Simulation summary

Formula  Symmetry  Theory  Remark  Alloy formation enthalpy from the Cm parent compounds FeTa2S6 and FeNb2S6 [meV atom⁻¹]
NbTaFeS6  P1, No. 1  MS2  doubtful: it includes the strain energy of another functional's geometry  -0.208